Task: estimate the DFT (PBE) result for Fe4NiPd3B8 (Cm, #8).
Answer: avg. distance from Ni to its 7 NNs 2.304 angstrom and avg. distance from Pd to its 7 NNs 2.340 angstrom